With HSE06, we obtain for defect complex V_O + 2 H near the heterointerface of an amorphous Al2O3 film on amorphous InGaZn4O7 (0.4 Å from interface 2 on the amorphous Al2O3 side) (remark: one site in one model; a nearby site is lower; a lower state of another sort isn't counted; includes a wider rearrangement of the stack; an unsure charge correction; a lower structure may be missing; the passivant doesn't stay bonded at the defect; not checked against measurements) an energy gained by binding 2 separate interstitial H atoms from 4.5 Å into a-Al2O3 (positive if bound), EF at the top of the a-InGaZn4O7 valence band of -1.58 eV, a binding energy, positive = bound, referenced to 2 separate H interstitial atoms 4.5 Å into the amorphous Al2O3, at EF = E_mid(a-InGaZn4O7) of -1.58 eV and a dissociation energy into 2 separate interstitial H atoms 4.5 Å into amorphous Al2O3 (positive if bound), Fermi level at the conduction band minimum of amorphous InGaZn4O7 of -1.58 eV.